First-principles data

orthorhombic Ca₃BaGe₂ in Pmc2₁ was studied in r2SCAN, where its Vzz at the Ba nucleus equals 7.28 ×10²¹ V/m², its asymmetry parameter of the electric field gradient at Ba equals 0.43, its Ba quadrupolar coupling magnitude equals 41.6 MHz and its highest NQR transition frequency for Ba equals 21.4 MHz. Nowotny–Juza CdLiAs was studied in r2SCAN+SOC, where its valence-band split-off energy equals 0.26 eV, its SOC-induced valence-band spin splitting equals 0.00 meV and its magnitude of the conduction-band spin splitting equals 0.00 meV. rhombohedral AlRu₃Sc₄ in R3̄m was studied in r2SCAN (remark: metallic, and in good metals electrons carry most of the heat), where its Pugh's ductility index (B/G) equals 2.56, its compressional wave velocity equals 5.68 km s⁻¹, its transverse speed of sound equals 2.88 km s⁻¹, its Debye-averaged speed of sound equals 3.23 km s⁻¹, its Debye temperature (ΘD) equals 374 K and its lower limit of lattice thermal conductivity equals 0.97 W/m·K. tetragonal AuNa₆Br₈ in I4/mmm was studied in r2SCAN+rVV10, where its average volume of sodium atoms by Bader partitioning equals 9.4 Å^3, its average volume of gold atoms by Bader partitioning equals 21.9 Å^3 and its average volume of bromine atoms by Bader partitioning equals 40.1 Å^3.